Calculated properties

[DFT-LDA] Sc6RuP2(10-10) surface (space group P-62m, #189), thickness t = 18.5 Å: E_vac − EF = 3.1 eV
[r2SCAN meta-GGA] MgZr2N3 (space group Pnma), (001) surface, 14.3 Å film: E_vac − EF = 2.5 eV
[DFT (PBEsol)] ScPd7As2(100) surface (space group I4/mmm, #139), thickness t = 4.0 Å: E_vac − EF = 4.5 eV
[r2SCAN meta-GGA] MnPt7Ge2(100) surface (space group I4/mmm, #139), thickness t = 5.9 Å: E_vac − EF = 5.1 eV
[HSE06 hybrid DFT] Ag3SF2(010) surface (space group Immm, #71), thickness t = 9.8 Å: E_vac − EF = 5.6 eV
[r2SCAN+rVV10] CaPt2Ga2(100) surface (space group I4/mmm, #139), thickness t = 6.1 Å: E_vac − EF = 3.9 eV
[DFT-LDA] HfPd2Ag(110) surface (space group P4/mmm, #123), thickness t = 9.6 Å: E_vac − EF = 4.5 eV
[DFT (PBEsol)] Al5Se8 (space group F-43m), (001) surface, 15.6 Å film: E_vac − EF = 5.7 eV
[r2SCAN meta-GGA] BaLaPd2P2(11-20) surface (space group P-3m1, #164), thickness t = 10.5 Å: E_vac − EF = 3.4 eV
[v2-sregTM] MgYSc (space group P4/nmm), (100) surface, 5.0 Å film: E_vac − EF = 3.2 eV
[WC] YPt2Ga, (10-10) surface slab, ~11 Å thick, indexed on the ordered crystal's axes: E_vac − EF = 3.5 eV
[r2SCAN+rVV10] CaNiSi2(11-20) surface (space group P6_3/mmc, #194), thickness t = 9.6 Å: E_vac − EF = 4.0 eV
[r2SCAN+rVV10] FeCo4 (space group I4/m), (101) surface, 7.6 Å film: E_vac − EF = 4.4 eV
[HISS] silicon monotelluride (space group R-3m, #166), free-standing 2D crystal, thickness of 3 layers: E_vac − EF = 3.8 eV
[DFT (PBEsol)] CaMg5Cu2(010) surface (space group Immm, #71), thickness t = 12.3 Å: E_vac − EF = 3.4 eV
[HSE06 hybrid DFT] Nb5Te (space group Cmmm), (010) surface, 6.9 Å film: E_vac − EF = 4.8 eV